First-principles data

an O vacancy with one extra H atom near the interface between (001)-oriented bixbyite In$_{2}$O$_{3}$ and an amorphous Al$_{2}$O$_{3}$ overlayer (7.3 Å into the bixbyite In2O3 from interface 1) was studied in HSE06 (remark: one site in one model; a metastable level; the passivant doesn't stay bonded at the defect; this method missed its lab check), where its transition level above valence band of bixbyite In2O3 (+2/+1) equals 1.61 eV.